{"compound": "SnSiO4", "space_group": "F-43m", "method": "PBEsol+U", "remark": "doubtful", "harmonic average of the effective mass of holes over crystal directions [m_0]": 2.468}
{"compound": "Zn3S2Se", "space_group": "P3m1", "system": "-1.2% biaxial strain in the (11-20) plane", "method": "GLLB-SC", "harmonic average of the effective mass of holes over crystal directions [m_0]": 0.395}